Formula; System; Method; Remark; Orders of magnitude by which uptake on W(110) is faster than on Si3N4 at 250 °C; Orders of magnitude by which uptake on W(110) is faster than on Si3N4 at 400 °C
bare W(110) versus amorphous Si3N4 with 4.3 NH2 and 4.3 NH per nm²; "initial uptake of MoCl5 after the inhibitor acetic acid (100 Pa; a full layer wherever it stays), precursor pressure of 10 Pa"; transition-state theory on rev-vdW-DF2//r2SCAN+rVV10 (no better than guessing on published processes); "this method missed its lab check on sticking probabilities; first steps on ideal surfaces, not a film's selectivity; one patch of a glass that a learned potential made; the slab has a lower form; this approach missed its lab check on selectivity; uptake on Si3N4 is rough; uptake on W(110) may be too low"; -16.3; -12.6